Calculated properties

AM05 gives CdGa3 (space group P4/mmm) an electronic DOS in a window of about ±0.2 eV centered on the Fermi energy of 0.373 states/eV per atom and a Fermi-surface average of vF of 13.28 10⁵ m/s.
PBEsol gives γ-TaNO an energy difference ΔE with respect to the P21/c phase of 69.80 meV/atom.
GFN1-xTB (tight binding) predicts that Ge5Si (space group I-4m2) (-0.8% biaxial strain in the (001) plane) has a mean atomic volume of 24 Å3/atom.
PBEsol gives In3GaAs4 (space group P-4m2) a mean atomic volume of 27 Å3/atom.
MACE-MPA-0 (machine-learned potential) gives tetragonal rutile tin dioxide (-3% uniaxial strain along [001]) a softest optical mode frequency at q = 0 (negative if unstable) of 108.3 cm⁻¹.
PET-OMAD-S (machine-learned potential) gives LaPtIn3 (space group I4mm) (-1% biaxial strain in the (001) plane) a strain energy of 1.862 meV/atom and a mean in-plane stress (negative in compression) of -1.227 GPa.
MACE-MPA-0 (machine-learned potential) predicts that ZrTiTa2Mo6 (space group Amm2) has a mean atomic volume of 17 Å3/atom.
r2SCAN gives SiO2 (silica) (space group Ibam) (-1.2% biaxial strain in the (010) plane) a longest Si–neighbour distance in the first coordination sphere of 1.623 Å and a lattice strain perpendicular to the (010) planes of 0.494 %.
PET-OMat-S (machine-learned potential) predicts that NbTiGeSi3 (space group C2) (remark: without LO-TO splitting) has a maximum zone-center phonon frequency (no LO-TO splitting) of 388 cm⁻¹.
Measurements on ZnTiO3 (R-3) find a formation enthalpy of -309.1 kcal/mol (298 K). HSE06 predicts that ZnTiO3 (zinc metatitanate) (space group Cmc2_1) (remark: doubtful: it includes the strain energy of another functional's geometry) has a formation enthalpy of -2.5 eV/atom.
r2SCAN gives Fe3Ge (space group Pm-3n) a density of 8.054 g/cc, a mean NN distance of 2.382 Å, a lattice constant a of 4.627 Å and an average nearest-neighbor distance at the 14-coordinate Fe site of 2.688 Å.
LDA predicts that Sc2SeS2 (space group Fdd2) (remark: doubtful: it includes the strain energy of another functional's geometry) has a formation energy referenced to the Fddd phases of Sc2S3 and Sc2Se3 of 6.551 meV/atom.